Crystal, Space group, Case, Functional, Remark, Result
hexagonal ThPdIn, "P-62m, #189", -, r2SCAN, -, resistivity times mean free path along worst axis 35.4 ×10⁻¹⁶ Ω m²
ScAuGe, F-43m, -, r2SCAN, -, mean electron mass 0.64 electron masses
YSc2Se4, P2/m, -, r2SCAN, "metallic, and in good metals electrons carry most of the heat", bulk over shear modulus 1.51; longitudinal sound speed 4.96 km/s; transverse sound speed 2.94 km/s; mean sound speed 3.25 km/s; Debye temperature 334 K; minimum lattice thermal conductivity 0.72 W/(m K)
rhombohedral RbNF6, "R-3, #148", -, r2SCAN, -, electron density of states mass 2.0 m_e; effective density of conduction states at 300 K 7e+19 per cm³; distance to the next conduction band 3.87 eV; distance to the next valence band 0.00 eV
orthorhombic FrHPo, "Amm2, #38", -, r2SCAN+rVV10, -, energy of formation -0.6 eV per atom
hexagonal La3RhAl3Si2, "P-62m, #189", -, r2SCAN, -, interband ε2 (3 eV) 19; interband ε2 (5 eV) 8.0
Co3Sn4, C2/m, 119Sn Mössbauer spectrum, r2SCAN, -, mean isomer shift against CaSnO3 or SnO2 1.94 mm/s
hexagonal ScZr5, "P-62m, #189", -, r2SCAN, "metallic, and in good metals electrons carry most of the heat", bulk over shear modulus 1.90; longitudinal sound speed 5.05 km/s; transverse sound speed 2.81 km/s; mean sound speed 3.13 km/s; Debye temperature 325 K; minimum lattice thermal conductivity 0.72 W/(m K)
Ac2ZnMnO6, C2/m, -, r2SCAN+U, -, "electrons per atom (filled shells, Ac 5f) 0.4; band centre from the valence band top (filled shells, Ac 5f) -2.35 eV; electrons per atom (filled shells, O 2p) 4.9; band centre from the valence band top (filled shells, O 2p) -2.17 eV"
orthorhombic Pb2SnS4, "Cmmm, #65", -, r2SCAN with spin–orbit coupling, -, valence spin splitting 0.00 meV; valence spin splitting coefficient α 0.00 eV Å; conduction spin splitting 0.00 meV; conduction spin splitting coefficient α 0.00 eV Å
tetragonal Mg3ZrIn4, "I4/mmm, #139", -, r2SCAN, -, width of hyperbolic range 0.00 eV; mean interband ε2 from 800 to 2500 nm 48
orthorhombic LaCoIn4, "Pmma, #51", -, r2SCAN, -, "electrons per atom (filled shells, La 5d) 2.2; band centre from the Fermi level (filled shells, La 5d) -2.47 eV; electrons per atom (filled shells, La 4f) 0.2; band centre from the Fermi level (filled shells, La 4f) -1.49 eV; electrons per atom (filled shells, Co 3d) 8.0; band centre from the Fermi level (filled shells, Co 3d) -1.79 eV"
tetragonal GdPuMn2As2O2, "P4mm, #99", -, r2SCAN, -, volume 18 Å³ per atom
Sr2CrF8, C2/m, -, r2SCAN+U shifted to the HSE06 gap, -, onset of direct absorption at 1 per μm 3.46 eV; calculated onset above band gap 0.45 eV; onset of direct absorption at 10 per μm 4.83 eV; direct absorption at 589 nm 0.00 per μm; efficiency of an ideal solar cell 0.5 μm thick by direct absorption 1.0 %
orthorhombic NaCeGa4S8, "Fddd, #70", -, r2SCAN, -, energy above hull 0.0 meV/atom; cohesive energy 4.08 eV/atom; density 3.67 g/cm³
monoclinic La4Pd2Ga5, "P2/m, #10", -, r2SCAN, -, colour CIELAB (L*) 80; colour CIELAB (a*) 0.00; colour CIELAB (b*) 8; colour CIELAB (C*) 8
monoclinic MgPd8As2, "Cm, #8", -, r2SCAN, -, mean Bader charge (Mg) 1.61 e; mean Bader charge (Pd) -0.25 e; mean Bader charge (As) 0.21 e
tetragonal Y2Ni3IrP4, "P-4m2, #115", -, r2SCAN, -, plasma frequency 3.51 eV; rms Fermi velocity 4.29 ×10⁵ m/s; resistivity times mean free path 20.1 ×10⁻¹⁶ Ω m²; lowest plasma frequency 2.99 eV; highest plasma frequency 3.73 eV; resistivity times mean free path along best axis 17.0 ×10⁻¹⁶ Ω m²
orthorhombic LiIrB, "Fddd, #70", -, r2SCAN, -, unscreened plasma energy of free electrons 2.16 eV; least unscreened plasma energy over polarisations 1.82 eV; lowest plasmon 17.95 eV; sunlight absorbed by an opaque piece 55 %; daylight through a 10 nm film 28 %; width of hyperbolic range 0.00 eV
triclinic K6U2Mo4O21, "P-1, #2", -, HSE06, -, calculated least direct gap 4.19 eV; calculated band gap with spin-orbit coupling 3.80 eV; calculated least direct gap with spin-orbit coupling 3.81 eV
La2Pd3Zn6, P-62m, -, r2SCAN, -, resistivity times mean free path along worst axis 19.7 ×10⁻¹⁶ Ω m²
trigonal Bi2Se, "P-3m1, #164", -, r2SCAN+rVV10, -, mean Bader charge (Bi) 0.40 e; mean Bader charge (Se) -0.80 e
monoclinic Ag4ICl8, "C2/m, #12", -, r2SCAN+rVV10, -, nearest neighbours (Ag–Cl) 2.43 Å; nearest neighbours (I–Cl) 2.56 Å
cubic LiGaCr4O8, "F-43m, #216", -, r2SCAN+U, -, calculated band gap 2.9 eV